## TcCsF6 in R-3m
MACE-MPA-0 (machine-learned potential) results
lowest optical phonon at the zone centre (negative if imaginary): 20.20 cm⁻¹

## PbSnAg2Te4 in Fmm2
PET-OMat-S (machine-learned potential) results
lowest optical phonon at the zone centre (negative if imaginary): 12.62 cm⁻¹